Calculated properties

We ran r²SCAN on Li on Hf's site in monoclinic HfO2 (space group P21/c) (net spin 2 μB at charge +1 and 1 μB at charge 0) (remark: the same atoms are lower as another defect; one charge would lose its carrier to a band; the host also self-traps holes; from an extrapolated curve; such barriers missed their lab check, and real ones can be far lower) and found that its classical hole-capture energy barrier from the crossing of the configuration-coordinate curves, initial charge 0 is 0.24 eV and its hole capture barrier from Marcus theory (initial charge state 0) is 0.26 eV.
We ran r²SCAN on the Pt interstitial (Pt_i) in β-Si3N4 (space group P63/m) (M_tot = 0 μ_B at q = +2, M_tot = 1 μ_B at q = +1) (remark: the spin is unsure; a lower electronic state was found; such barriers missed their lab check, and real ones can be far lower) and found that its classical hole-capture energy barrier from the crossing of the configuration-coordinate curves, initial charge +1 is 0.09 eV and its hole capture barrier from Marcus theory (initial charge state +1) is 0.09 eV.
We ran HSE on a complex of substitutional B on the Si site and a vacant Si site (B_Si–Va_Si) in 4H-SiC (space group P63mc) (both defect sites at hexagonal (h) Si positions, net magnetization 1 μB in charge state 0 and 0 μB in charge state -1) (remark: the same atoms are lower as another defect; may be a broken-symmetry spin state; the spin is unsure; from an extrapolated curve; such barriers missed their lab check, and real ones can be far lower) and found that its classical thermal barrier for electron capture from the 1D configuration-coordinate model, starting charge state 0 is 0.75 eV and its classical hole-capture energy barrier from the crossing of the configuration-coordinate curves, initial charge -1 is 0.38 eV.
When substitutional Si on the N site (Si_N) in wurtzite GaN (M_tot = 0 μ_B at q = +3, M_tot = 1 μ_B at q = +2) is calculated with HSE (remark: it has rearranged away from the named sites; one charge is never the lowest (negative U); the same atoms are lower as another defect; from an extrapolated curve; such barriers missed their lab check, and real ones can be far lower), the classical thermal barrier for electron capture from the 1D configuration-coordinate model, starting charge state +3 is 0.50 eV.
We ran HSE on interstitial Y in diamond cubic Si (space group Fd-3m) (net spin 0 μB at charge +3 and 1 μB at charge +2) (remark: from an extrapolated curve; such barriers missed their lab check, and real ones can be far lower) and found that its classical thermal barrier for electron capture from the 1D configuration-coordinate model, starting charge state +3 is 2.45 eV.
We ran DD-r2SCAN on a complex of a vacant Ga site and a vacant O site (Va_Ga–Va_O) in InGaZnO4 (space group P2/m) (ordered cations, at the O site with nearest neighbours 2 Ga + 2 Zn (d_avg = 1.99 Å), spin moment 1 μB in the 0 charge state and 0 μB in the -1 charge state) (remark: such barriers missed their lab check, and real ones can be far lower) and found that its classical thermal barrier for electron capture from the 1D configuration-coordinate model, starting charge state 0 is 0.17 eV, its Marcus barrier for electron capture in charge state 0 is 0.25 eV and its hole capture barrier from Marcus theory (initial charge state -1) is 0.07 eV.
When substitutional Ag (Ag_Ge) in Ge-I (M_tot = 1 μ_B at q = 0, M_tot = 2 μ_B at q = -1) is calculated with DD-r2SCAN (remark: the spin is unsure; such barriers missed their lab check, and real ones can be far lower), the classical thermal barrier for electron capture from the 1D configuration-coordinate model, starting charge state 0 is 0.76 eV, the Marcus barrier for electron capture in charge state 0 is 0.87 eV and the hole capture barrier from Marcus theory (initial charge state -1) is 0.19 eV.
When a vacant Ga site (Va_Ga) in monoclinic Ga2O3 (Ga sublattice position coordinated by 4 O atoms, mean separation 1.84 Å, total spin magnetization 1 μB (charge state 0), 2 μB (charge state -1), metastable state of the 0 defect) is calculated with r²SCAN (remark: one charge is never the lowest (negative U); may be a broken-symmetry spin state; the host also self-traps holes; from an extrapolated curve; such barriers missed their lab check, and real ones can be far lower), the classical hole-capture energy barrier from the crossing of the configuration-coordinate curves, initial charge -1 is 0.03 eV and the hole capture barrier from Marcus theory (initial charge state -1) is 0.05 eV.
When a complex of a vacant O site and a vacant Si site (Va_O–Va_Si) in α-quartz SiO2 (spin-polarized, total moment 0 μB at charge state 0 and 1 μB at charge state -1, not the lowest-energy structure but a metastable one at charge state -1) is calculated with HSE (remark: a lower electronic state was found; the carrier changes its orbital on the way; one vibration describes it poorly; from an extrapolated curve; such barriers missed their lab check, and real ones can be far lower), the classical thermal barrier for electron capture from the 1D configuration-coordinate model, starting charge state 0 is 0.01 eV.